Simulation summary

1. second transition state in the aqueous cleavage of the Ge-O bond of Ge(OH)F2-OSiH3 (a cluster model of SiGe's oxide) by H3PO4, 3 further explicit waters, etchant at 1 mol/L, associative path; at this point: Ge-O forms: ωB97M-V/SMD//B3LYP-D4 Wiberg bond order between the central Ge and the leaving O 0.66, IAO net charge q(Ge) of the central atom 1.82 e, partial charge on the leaving oxygen from intrinsic atomic orbital analysis -0.95 e, forming-bond Ge–O Wiberg index 0.06